Computed values

Compound  Space group  Method  ΘD (elastic) [K]
tetragonal WTiNaKN4  No. 82  MACE-MPA-0 (machine-learned potential)  292.0
rhombohedral ZnRb4As2  No. 166  PBEsol  139.8